r2SCAN+rVV10 run on orthorhombic CoB(110)/orthorhombic SrZrO₃(010) interface (remark: this method failed a lab check: work of separation) finished: interface separation energy = 2.28 J/m²
r2SCAN+rVV10 run on Sb(0001)–LaScO₃(001) interface finished: metal–substrate distance = 2.70 Å
r2SCAN+rVV10 run on Pmn21 Cu2MgSiSe4(010) on C2/c BiVO4(11-1) finished: interface separation energy = 0.379 J/m², minimum distance across the interface d_min = 1.95 Å, interface dipole = 0.562 eV
r2SCAN+rVV10 with HSE06 band edges run on hexagonal GaS(0001)/hexagonal PbI₂(0001) [4H polytype] interface finished: ΔE_v (film relative to the substrate) = 0.515 eV, ΔE_c (film relative to the substrate) = 0.594 eV
r2SCAN+rVV10 run on orthorhombic CaAg(010)/tetragonal CdAs₂(100) interface, fit 2 finished: minimum distance across the interface d_min = 2.55 Å, interface dipole = -0.986 eV
HSE06 with r2SCAN's spin-orbit shift run on 2D heterostructure CdI₂/PtS₂ finished: theoretical band gap of the bottom layer = 2.62 eV, theoretical band gap of the top layer = 3.12 eV
r2SCAN+rVV10 run on cubic PbS(100)/orthorhombic CaSO₄(010) interface finished: interface separation energy = 0.251 J/m², minimum distance across the interface d_min = 2.91 Å, interface dipole = 0.0429 eV
r2SCAN+rVV10 run on Fddd TiGe2(001) on Pm-3m LaB6(111), fit 2 finished: interface separation energy = 1.95 J/m², minimum distance across the interface d_min = 2.15 Å, contact potential difference Φ(film) − Φ(substrate) = -0.0147 eV
r2SCAN+rVV10 run on SiO₂(001) [P4₁2₁2]/cubic CaO(100) interface finished: interface separation energy = 2.45 J/m², minimum distance across the interface d_min = 1.72 Å, interface dipole = 5.30 eV
evGW0 from r2SCAN run on CsY₂F₇ (Cmmm, #65) finished: minimum direct band gap (evGW0) = 11.46 eV
r2SCAN+rVV10 run on cubic TiC(100)/rhombohedral SrZrN₂(101̄4) interface finished: minimum distance across the interface d_min = 2.06 Å, interface dipole = 1.74 eV
r²SCAN run on Pb on AlP(110) finished: interfacial energy γ = 0.887 J/m²